compound	case	theory	remark	⟨q_Bader⟩ of cations in cation layer 1 (surface layer = 1, average of both faces) [e]	⟨q_Bader⟩ of cations in cation layer 2 (surface layer = 1, average of both faces) [e]
unsupported (110) slab of rutile GeO₂ (space group P42/mnm) containing 3 cation layers	bare	r²SCAN+rVV10	not checked against measurements	2.51	2.59